Computed values

Within GFN1-xTB (tight binding), ordered W0.75Mo0.25S0.5Se1.5 (P3m1) (biaxially strained by -1.6% in the (0001) plane) (remark: doubtful) is found to have a hole effective mass mh* harmonically averaged over directions of 1.225 m₀.